Crystal	Symmetry	Functional	Mean Bader basin volume V_Bader of La [Å^3]	Mean Bader basin volume V_Bader of Sn [Å^3]
La5Sn	C2/m, monoclinic	r2SCAN	32.2	41.2